Simulation summary

With mBEEF, we obtain for the Nb<sub>W</sub> (q = 0) defect (site 2 of 2) in NbW<sub>2</sub>MoSe<sub>8</sub> (space group Cm, monoclinic) (calculated in a cell of 24 atoms) a density of states within about 0.4 eV of the Fermi level of 0.422 states/eV per atom.
Calculations on the InAl<sub>4</sub>As<sub>3</sub>Sb<sub>2</sub> (100) surface (space group Imm2, orthorhombic) (thickness t = 8.4 Å) with HSE12s yield an electron affinity of 4.02 eV.